Computed values

| crystal | space group | case | method | remark | γ_surf [J/m^2] |
|---|---|---|---|---|---|
| In₃Sr₄Zn | No. 123 | (110) surface plane, 8.3 Å thick | HSE06 | doubtful: it includes the strain energy of another functional's geometry | 0.55 |
| ZrAgAl | I4mm | (100) surface, 10.6 Å film | HSE06 | doubtful: it includes the strain energy of another functional's geometry | 1.81 |
| AlF₆NaTl₂ | No. 225 | (110) surface plane, 8.8 Å thick | r2SCAN+rVV10 | - | 0.52 |
| BeCdO₂ | No. 122 | (110) surface plane, 9.8 Å thick | HSE06 | - | 0.90 |